Computed values

Q: What does r2SCAN give for Mg deposited on GaAs(110)?
A: The interfacial energy is -0.18 J/m².

Q: What does r²SCAN+rVV10 give for the interface between Cu(111) and CeO2(111) (fluorite structure)?
A: The metal–substrate distance is 1.82 Å.

Q: What does r²SCAN+rVV10 give for the interface between Ag(001) and TiSi2(001) (C49 structure)?
A: The W_sep is 2.18 J/m², the adhesion work (no more than twice the surface energy of the metal) is 2.18 J/m², the contact angle (CA) is 47 ° and the metal–substrate distance is 2.00 Å.

Task: estimate the r²SCAN+rVV10 result for a film of orthorhombic VB(010) on bcc Cr(100).
Answer: shortest interatomic distance across the interface 2.30 Å